| crystal | symmetry | system | theory | remark | result |
|---|---|---|---|---|---|
| Al(C2H5)3 adsorbed on Al/Ni-terminated NiAl(110) precovered with 3.0 Me-amd per nm² | - | 1.64 nm² cell, Me-amd: N,N'-dimethylacetamidinate | RPBE//rev-vdW-DF2 | the same calculation in rev-vdW-DF2 missed its lab check on clean surfaces; the clean surface's cell may differ in width; it binds differently on the clean surface | ΔE_ads relative to the clean surface (positive = weaker adsorption) 0.19 eV |
| Ce-doped MgZnO2 (Pmc2₁), 6.25% Ce_Zn, 1.3×10²¹ cm⁻³ | - | ordered alloy, neutral dopants in a periodic supercell, undoped r2SCAN lattice parameters, without SOC | TASK on r2SCAN geometries | not checked against measurements; the mass is rough, as the band is strongly mixed | zone-folding-corrected Fermi velocity ratio vF(doped)/vF(undoped band) 0.84 |
| Re_6 cluster on 1L-WS2 | - | unreacted on the surface | r2SCAN+rVV10 | this method missed its lab check | E_upright/heaped − E_flat -2.94 eV |
| CH3CHI on PF3-precovered Ir(111) (2.9 PF3/nm²) | - | supercell area of 1.03 nm² | optB88-vdW//rev-vdW-DF2 | the same calculation in rev-vdW-DF2 missed its lab check on clean surfaces; an adsorbed state may be short-lived | reaction energy to form it from the gases CH4, HI and H2 0.60 eV |
| Si (silicon) | Fd-3m | Ar_i at the 90° Shockley partial, Burgers vector 1/6⟨112⟩, line along ⟨110⟩, glide plane (111), core structure: glide set, with the single-period reconstruction, one defect per 15.4 Å of line | r²SCAN | - | dNN(Ar) at the dislocation core, q = 0 2.73 Å; q_Löwdin(Ar) at the dislocation core, defect charge q = 0 0.23 e; core-centre distance of the minimum-energy site, charge 0 1.2 Å; excess Voronoi volume, in the undecorated dislocation core, of the lowest-energy site for defect charge 0 1.8 % |
| amorphous InGaZnO_x (In/Ga/Zn molar ratio 1/3/6) | - | Ga atom (bonded to 4 O; 2.59 Å from the defect) at interstitial H (charge -1; as a hydroxyl; nearest metals Zn at 2.3 Å, Zn at 2.5 Å, Ga at 2.6 Å, Ga at 2.6 Å and Zn at 2.7 Å) | r²SCAN | not checked against measurements; a learned potential made the glass; it may ionize in a larger cell; metals trap two of the electrons, and in HSE06 such forms are almost never as stable as charge +1; without the cell's charged background, about 0.2 eV higher per unit of positive charge; with the core hole its sign may differ | initial-state ΔBE(Ga 1s) vs. the Ga mean in the defect-free film 0.20 eV; initial-state ΔBE(Ga 1s) vs. the same atom without the defect 0.01 eV |
| aqueous Ti(OH)F2-OTi(OH)3 + HCl reaction (Ti–O cleavage, TiO2 cluster model) | - | via initial addition of the incoming ligand to the metal, 1 M etchant as a preformed complex, 3 added explicit waters | ωB97M-V/SMD//B3LYP-D4 | this method missed its lab check; the change with temperature is unreliable; the vibrations don't confirm a saddle; the metal has fewer neighbors than in many solids, so may react far more easily than its film; the metal may hold too few waters; ωB97M-V's barriers on metals are below measured ones; forms with a further bridge, which can be much lower, were left out | effective activation Gibbs energy at 80 °C (maximum rise above the lowest preceding minimum, reactants and off-path minima included) 48.3 kJ/mol; common logarithm of the transition-state theory (TST) rate per bond per second with 1 molar pre-associated etchant at 80 °C 5.7 |
| C–O bond scission in CO* to give C* and O* on Mo(110) at a precoverage of 6.2 I/nm² | - | supercell area of 1.12 nm² | harmonic transition-state theory on rev-vdW-DF2 | this method missed its lab check on clean surfaces' barriers; the barrier may be too high, as the path starts above the reactants' lowest state | log10 of the forward rate constant in s⁻¹ at 200 °C -0.3; log10 of the forward rate constant in s⁻¹ at 300 °C 1.8; log10 of the forward rate constant in s⁻¹ at 400 °C 3.3; log10(k_rev/s⁻¹) at 300 °C, per site at unit coverages -9.0 |
| rutile titanium dioxide | P42/mnm | Vac_Ti–F_O pair, defect charge of -3 | r²SCAN | such values missed their lab check, which had only other elements | initial-state Ti 2p core-level shift ΔEB with respect to the perfect crystal for the atom at 2.2 Å from the defect centre -0.23 eV; initial-state Ti 2p core-level shift ΔEB with respect to the perfect crystal for the atom at 2.8 Å from the defect centre -0.05 eV; mean initial-state Ti 2p binding energy shift of 3 atoms at 3.3 Å from the defect centre, relative to the pristine crystal -0.33 eV; initial-state Ti 2p core-level shift ΔEB with respect to the perfect crystal for the atom at 3.7 Å from the defect centre -0.58 eV; initial-state Ti 2p core-level shift ΔEB with respect to the perfect crystal for the atom at 3.9 Å from the defect centre -0.31 eV; initial-state Ti 2p core-level shift ΔEB with respect to the perfect crystal for the atom at 4.5 Å from the defect centre -0.37 eV |
| cubic diamond (carbon) | - | Ti_C, charge +1, spin 1/2, about C1 symmetry, nucleus: Ti with 12 C at 1.81 to 2.61 Å, part of the defect and with the most spin | HSE | not checked against measurements | quadrupole coupling constant eQV_zz/h for titanium-47 18.2 MHz; EFG asymmetry parameter η 0.67 |
| amorphous phase of GeSe | - | reaction Ge-Ge + NH3 → Ge-NH2 + H-Ge of one molecule with one Ge-Ge bond, at one 2.5 Å bond picked for a low transition state and for a low product, with the attacked Ge bonded to 3 Se and 1 Ge, and the leaving Ge to 4 Ge at angles of 82°, 107° and 112° to the bond | rev-vdW-DF2 on r2SCAN+rVV10 geometries | barely checked against measurements; a learned potential made the glass; probably about 0.2 eV too low, to judge by coupled cluster on molecules | transition-state energy relative to the gas-phase molecule and pristine glass 1.17 eV; activation energy Ea from the lowest-energy pre-reaction state at the bond 1.11 eV |
| amorphous InGaZnO_x (In/Ga/Zn molar ratio 10/1/1) | - | Zn atom (bonded to 5 O; to 4 O without the defect; 3.89 Å from the defect) at an O vacancy holding two H (charge 0; as two H on metals; the missing O was bonded to 3 In and 1 Ga; nearest metals Ga at 1.8 Å, In at 2.3 Å, In at 2.4 Å, In at 2.5 Å and In at 3.6 Å) | r²SCAN | such values missed their lab check; a learned potential made the glass; includes a lasting rearrangement of the glass | ⁶⁷Zn quadrupole coupling C_Q (eQV_zz/h) 17.8 MHz; EFG asymmetry parameter η 0.78 |
| reactant complex of the gas-phase ligand exchange Cu(dmap)2 + BCl3 → Cu(dmap)Cl + BCl2OCH(CH2N(CH3)2)(CH3) | - | doublet; dmap: 1-dimethylamino-2-propoxide | PW6B95-D3(BJ)//ωB97X-D3(BJ) | not checked against measurements | enthalpy relative to the separated reactants at 298 K -174.5 kJ/mol |
| H interstitial at the coincidence-site interface between θ-CuAl2(001) (Al-terminated) and WC-type TaN(0001) (Ta-terminated) | - | lowest-energy interstitial site, 1 solute per 1.08 nm², 3:15 surface-cell coincidence, twist 15°, TaN strain 0.1% and -3.7% | r²SCAN | not checked against measurements; an idealized interface, with no sites tried inside the TaN | segregation energy relative to an interstitial site in bulk CuAl2 (negative = favourable) -0.35 eV |
| tetragonal strontium titanate | - | H_i–Al_Ti pair, charge +1, spin 1/2, about C1 symmetry, nucleus: O with 1 H at 1.82 Å, 1 Al at 1.89 Å, 1 Ti at 2.22 Å and 3 Sr at 2.71 to 2.86 Å, 2.37 Å from the atom with the most spin | PBEsol on HSE06 geometries | some of the distortion may be the host's own | isotropic ¹⁷O HFCC -24.4 MHz; anisotropic ¹⁷O hyperfine coupling constant b (A∥ = a + 2b) -52.1 MHz; oxygen-17 quadrupole coupling constant (QCC) -4.74 MHz; spin-up minus spin-down electron count in the atom's Voronoi cell 0.346 electrons |
| missing oxygen atom in amorphous In-Ga-Zn oxide with In, Ga and Zn in the atomic ratio 2:3:1 | - | mean across sites | HISS | a learned potential made the glass; not checked against measurements; some of its traps are shallow in r2SCAN, and may ionise in a larger cell | E_CBM - E(2+/0) 0.23 eV; +2/0 defect level depth below the conduction band edge (positive = below EC), after any hop to a lower-energy site in each charge state 0.11 eV |
| amorphous indium-gallium oxide (2:1 In:Ga) | - | In atom (bonded to 5 O; 2.54 Å from the defect) at interstitial H (charge +1; as a hydroxyl; nearest metals In at 2.5 Å, In at 2.7 Å, Ga at 2.7 Å, In at 2.7 Å and In at 2.9 Å) | r²SCAN | such values missed their lab check, which had only other elements; a learned potential made the glass | ¹¹⁵In quadrupolar coupling constant C_Q 262 MHz; EFG asymmetry parameter η 0.67 |
| Mn diffusion along the coincidence interface of Cu(111) with Al-terminated α-Al2O3(0001) | - | matched at 13:4 surface cells, rotated by 13.9°, Al2O3 strained by -4.2% and -4.2% | r²SCAN | this method missed its lab check; an idealized interface; the cell's two interfaces act on each other across the thin layer | E(substitutional Mn) − E(most stable Mn state there) 0.00 eV; relative energy of the Mn interstitial or interstitialcy, referenced to the most stable Mn state there 0.69 eV |
| SiH2I2* dissociation into SiH2I* and I* on the Si-terminated (112) surface of tetragonal WSi2 with 6.4 preadsorbed Br atoms per nm² | - | supercell area of 1.24 nm² | RPBE//rev-vdW-DF2 | the layer has a lower arrangement that the search missed; the surface itself rearranges; the layer rearranges into a higher form than its reference, and a lower one may exist | energy of the activated complex relative to the reactant in the gas phase 3.20 eV |
| the reaction Ta(NH2)I4* → TaI4* + NH2* on N-terminated ε-TaN(10-11) | - | - | harmonic transition-state theory on optB88-vdW//rev-vdW-DF2 | the same calculation in rev-vdW-DF2 missed its lab check on barriers; the barrier may be far too high, as the path may not begin at the reactant's lowest pose; only an estimate, as no saddle converged | log10 of the forward rate constant in s⁻¹ at 200 °C 2.4; log10 of the forward rate constant in s⁻¹ at 300 °C 4.3; log10 of the forward rate constant in s⁻¹ at 400 °C 5.6; log10(k_rev/s⁻¹) at 300 °C, per site at unit coverages -0.5 |
| protolytic elimination of CH4 from Ga(CH3)(OH)2 + H2O to form Ga(OH)3 in the gas phase | - | - | ωB97M-V//ωB97X-D3(BJ) | - | Eckart tunnelling factor κ at 100 °C for the highest TS 4.9; Eckart tunnelling factor κ at 200 °C for the highest TS 2.4; Eckart tunnelling factor κ at 300 °C for the highest TS 1.8; Eckart tunnelling factor κ at 400 °C for the highest TS 1.5 |
| WC (tungsten carbide) | P-6m2 | vacancy-mediated migration of germanium, substitutional on the W site, paired with a W vacancy, chemical potentials limited by the elemental phases or spontaneous vacancy formation, competing compounds neglected | r²SCAN | this method missed its lab check; diffusion in real samples may be far faster | Ea for diffusion, equilibrium cv, W-rich 9.09 eV; Ea for diffusion, equilibrium cv, C-rich 8.63 eV |
| low-cristobalite SiO2(101) (single-silanol coverage: 4.9 nm⁻²) | - | loss peak (mostly the antisymmetric C-H stretch of CH3 bonded to O) in the infrared difference spectrum (after less before, reacting groups only, field normal to the surface, 20 cm-1 line width) of the step O-Hf(OMe)3* → O-HfH(OMe)2* + H2C=O (earlier: Hf(OMe)4 monomer binds at O-H and loses OMe as MeOH), 1.6 nm² surface cell | r2SCAN+rVV10 | such values missed their lab check in r2SCAN+rVV10; the product may have lower forms | harmonic vibrational frequency 3060 1/cm |
| an extra K atom in amorphous Ni50Ta50 | - | relaxed from the largest voids, mean over sites | RPBE on r2SCAN geometries | the same calculation in r2SCAN missed its lab check; a learned potential made the glass; single hops understate the barrier to diffusion | smallest single-jump activation barrier 1.30 eV |